Calculated properties

According to AM05, a neutral Sc-on-Al antisite (6-fold site) in Sc3NiAl5 (P31m) (27-atom cell) has an average DOS within approximately ±0.4 eV of the Fermi level of 0.488 states/eV per atom.

At the DFT (PBEsol) level, the Li_Au defect (site 1 of 4) in Au₄CuInSn₆ (R3, #146) (1 in every 8 substituted) shows an average DOS within approximately ±0.4 eV of the Fermi level of 0.398 states/eV per atom.

According to N12, the neutral V_Au defect in Ni₂AuCu (I4̄m2, #119) (32-atom simulation cell) has an average DOS within approximately ±0.4 eV of the Fermi level of 1.437 states/eV per atom, a spin polarization near the Fermi level of -22.92 %, a total spin moment m_s of the cell of 3.574 μ_B and a largest on-site spin moment of 0.270 μ_B.

According to HISS, the neutral La_Au defect in LaAuAl (Imm2, #44) (24-atom simulation cell) has an average DOS within approximately ±0.4 eV of the Fermi level of 0.535 states/eV per atom.

At the HSE06 hybrid DFT level, the Co_Au defect in beta-Ti₃Au (12.5% Co substitution) shows an average DOS within approximately ±0.4 eV of the Fermi level of 0.733 states/eV per atom.

At the MS0 level, the neutral V_Pd defect (13-fold site) in Ti₄CrPd₃ (P4/mmm, #123) (32-atom simulation cell) shows an average DOS within approximately ±0.4 eV of the Fermi level of 1.066 states/eV per atom.

According to r2SCAN meta-GGA, Ba₄In₂O (I4₁/amd, #141) has an average DOS within approximately ±0.4 eV of the Fermi level of 0.267 states/eV per atom.

At the PBEsol+SOC level, Zr substituting for Y in Y3Pt2Au3 (P31m) (1 in 9) shows an average DOS within approximately ±0.4 eV of the Fermi level of 0.574 states/eV per atom.

At the DFT (PBEsol) level, a neutral Pt vacancy (site 1 of 2) in Fe2Pt3 (Fdd2) (30-atom cell) shows an average DOS within approximately ±0.4 eV of the Fermi level of 0.889 states/eV per atom, a spin polarization near the Fermi level of -44.38 %, a total spin moment m_s of the cell of 42.6 μ_B and a largest on-site spin moment of 3.124 μ_B.

According to optB88-vdW, the Cd_Rh defect in Cr3Si-type Nb₃Rh (25% Cd substitution) has an average DOS within approximately ±0.4 eV of the Fermi level of 1.031 states/eV per atom.

At the r2SCAN meta-GGA level, the neutral V_Ni defect (12-fold site) in Ni₇GaP₂ (I4/mmm, #139) (50-atom simulation cell) shows an average DOS within approximately ±0.4 eV of the Fermi level of 0.506 states/eV per atom.

At the r²SCAN-L level, the Bi_Si defect (next to 7 Co and 1 Pt) in Co₃Pt₂NiSi₃ (P3m1, #156) (1 in every 12 substituted) shows an average DOS within approximately ±0.4 eV of the Fermi level of 0.645 states/eV per atom.

According to HSE06 hybrid DFT, Sc₂Pd₅Au₅ (C2/m, #12) has an average DOS within approximately ±0.4 eV of the Fermi level of 0.248 states/eV per atom.

At the r²SCAN+SOC level, Sr₅Ag₂In (Fmmm, #69) shows an average DOS within approximately ±0.4 eV of the Fermi level of 0.731 states/eV per atom.

According to OFR2, the Ti_Hf defect in Hf₂NbPd₉ (P4/mmm, #123) (1 in every 4 substituted) has an average DOS within approximately ±0.4 eV of the Fermi level of 0.667 states/eV per atom, a spin polarization near the Fermi level of 31.95 %, a total spin moment m_s of the cell of 2.151 μ_B and a largest on-site spin moment of 0.678 μ_B.

According to DFT (PBEsol), the Cu_Ni defect in Nb₃Ni (Pm3̄n, #223) (1 in every 8 substituted) has an average DOS within approximately ±0.4 eV of the Fermi level of 1.131 states/eV per atom.

At the r²SCAN+SOC level, the neutral Ir_In defect in IrZnIn₂ (P6₃/mmc, #194) (32-atom simulation cell) shows an average DOS within approximately ±0.4 eV of the Fermi level of 0.331 states/eV per atom.

According to HSE06 hybrid DFT, the neutral Y_Ca defect in Ca₂YAu₃ (Cmmm, #65) (24-atom simulation cell) has an average DOS within approximately ±0.4 eV of the Fermi level of 0.506 states/eV per atom.

At the r2SCAN meta-GGA level, the Zn_Pt defect in Ir₂Pt (Cmcm, #63) (1 in every 12 substituted) shows an average DOS within approximately ±0.4 eV of the Fermi level of 1.068 states/eV per atom.

At the OFR2 level, Sc₃Pd₄Ag (R3̄m, #166) shows an average DOS within approximately ±0.4 eV of the Fermi level of 0.590 states/eV per atom.

At the r²SCAN+SOC level, the Ga_In defect in WPt₆In (P4/mmm, #123) (1 in every 4 substituted) shows an average DOS within approximately ±0.4 eV of the Fermi level of 0.581 states/eV per atom.

According to OFR2, Cd substituting for Ga in Sc4Ru2GaSn (R-3m) (1 in 4) has an average DOS within approximately ±0.4 eV of the Fermi level of 0.517 states/eV per atom.

According to DFT (PBEsol), Sr₄Al₂InPbBi₈ (Pmm2, #25) has an average DOS within approximately ±0.4 eV of the Fermi level of 0.449 states/eV per atom.

According to optB88-vdW, the Zr_Nb defect (site 1 of 3) in Nb₃V₂C₂N₃ (P3m1, #156) (1 in every 12 substituted) has an average DOS within approximately ±0.4 eV of the Fermi level of 0.537 states/eV per atom.